* F_O defect in melt-quenched amorphous InGaZnO4 (quench rate: 3 K/ps), EF = E_CBM, chemical potentials from ½F2 and ½O2, O site with Zn–O bonds of 2.02 and 2.10 Å and In–O bonds of 2.07 and 2.12 Å before substitution: HISS (remark: a learned potential made the glass; not checked against measurements; one site in one model; the ion has left its site, so it's more like an interstitial near a neutral vacancy) E_form, charge state -1 0.26 eV
* CH3NC(CH3)(O)NCH3 adsorbed on Ir(111): optB88-vdW//rev-vdW-DF2 (remark: the same calculation in rev-vdW-DF2 missed its lab check) E_f (vs. CH4(g), NH3(g), H2O(g), H2(g)) 3.91 eV
* adsorbed CH2OH on N/Ti-terminated TiN(100): optB88-vdW//rev-vdW-DF2 (remark: the same calculation in rev-vdW-DF2 missed its lab check) formation energy taking CH4(g), H2O(g) and H2(g) as reference states 1.06 eV
* adsorbed SiHI on Si/Ti-terminated Ti5Si3(0001): r2SCAN+rVV10//rev-vdW-DF2 (remark: the same calculation in rev-vdW-DF2 missed its lab check; run without spin, with rev-vdW-DF2's change with spin added; the program warned about an electronic state) formation energy taking SiH4(g), HI(g) and H2(g) as reference states -2.83 eV